First-principles data

Compound  Symmetry  Theory  Lowest photon energy with direct absorption coefficient α_dir ≥ 1 μm⁻¹ [eV]  Calculated absorption threshold measured from the band-gap energy [eV]  Lowest photon energy with direct absorption coefficient α_dir ≥ 10 μm⁻¹ [eV]  α_direct at λ = 589 nm [per μm]  η_max of an ideal 0.5 μm thick solar cell (direct transitions only) [%]
trigonal LuF3  P-3m1, trigonal  r2SCAN shifted to the HSE06 gap  9.85  0.43  10.82  0.00  0.0